We ran rev-vdW-DF2 on HfVPb3S10 [P3m1] and found that its near-Fermi-level density of states (DOS, window half-width ≈ 0.4 eV) is 0.467 states/eV per atom and its highest spin moment of any atom is 0.000 Bohr magnetons.